DFT results

solid Mg(tmeda)(hfac)2, molecular crystal, SG C2/c, 2 f.u./primitive cell by rev-vdW-DF2 -> lowest zone-centre optical phonon wavenumber 15 cm^-1
one Sc atom on free-standing monolayer 1T-TiS2 with two S vacancies, one in each face and as close as they can be by HSE06+rVV10 on r2SCAN+rVV10 geometries (remark: not checked against measurements; the empty opening is metastable; assumes that the spin changes freely; at its deepest site the atom has taken the place of one Ti, which it pushed off) -> ΔE‡ for passage through the sheet from the most stable site 1.21 eV
(101) surface of α-cristobalite SiO₂ with 4.9 Q³ silanols/nm², band of the antisymmetric C-H stretch of CH3 bonded to N (the lower in wavenumber of 2 such; 5 modes per cell) at the reacting site after the step B-O-H* + Hf(NMe2)4 → B-O-Hf(NMe2)3* + HNMe2 (earlier: BCl3 binds at O-H and loses Cl as HCl, then H2O replaces the grafted group's Cl with OH, releasing HCl (twice)), cell area 1.6 nm² by r2SCAN+rVV10 (remark: the product may have lower forms) -> mean internuclear distance r of the bonds taking part in the stretch 1.101 angstrom, Cartesian harmonic force constant k coupling the two atoms along their bond 27.4 eV/Å²
wurtzite GaN (space group P63mc), Li on Ga's site next to Mn on Ga's site, charge 0, spin 1, about Cs symmetry, nucleus: Ga with 4 N at 1.87 to 2.04 Å, 3.21 Å from the atom with the most spin, mean of 2 alike by DD-PBE0 on HSE06 geometries (remark: the isotropic part lacks core polarization) -> ⁶⁹Ga isotropic hyperfine coupling 22.1 MHz, Ga-69 dipolar hyperfine constant A_dip (A∥ = A_iso + 2A_dip) 1.83 MHz
Si-site vacancy close to the interface of a HfO₂/SiO₂ bilayer on Si(110), SiO₂/Si(110) interface 1 at the upper face of the Si, 2.8 Å deep in Si, site with Si coordination number 4 by TASK (remark: one site in one model; shallow levels aren't counted) -> single stable charge state over the full range of EF in the Si gap 0.00 e
HfZrO4 (space group Pc), Mg on Hf's site next to Sr on Hf's site, polar orthorhombic phase, Hf and Zr in alternate (001) planes, charge 0, atom: Sr with 8 O at 2.37 to 3.01 Å, part of the defect by r2SCAN ΔSCF (remark: such values missed their lab check, which had only other elements) -> Sr 3d core-level binding energy shift relative to substitutional Sr on the Hf site in charge state -2 1.90 eV, initial-state component of the Sr 3d XPS chemical shift, referenced to strontium substituting for hafnium in the -2 charge state 1.86 eV, final-state relaxation contribution to the Sr 3d BE shift (reference: Sr on the Hf sublattice at charge -2) 0.04 eV
AlO adsorbed on Al/Ru-terminated RuAl(110) by rev-vdW-DF2 (remark: this method missed its lab check) -> ΔEf (vs. Al(s), H₂O(g), H₂(g)) -1.57 eV
hydrogenated amorphous silicon, with 10% H (modelled as H12Si108), reaction Si-Si + HCl → Si-Cl + H-Si of one molecule with one Si-Si bond, at one 2.33 Å bond picked for a low transition state, with the attacked Si bonded to 4 Si, and the leaving Si to 4 Si at angles of 89°, 111° and 134° to the bond by r2SCAN+rVV10 (remark: this method missed its lab check on reaction energies; a learned potential made the glass; some cells of the glass have a lower form) -> G(products) − G(reactants) at 25 °C with each gas at 1 bar 0.24 eV, G(products) − G(reactants) at 400 °C with each gas at 1 bar 0.79 eV, G(products) − G(reactants) at 900 °C with each gas at 1 bar 1.49 eV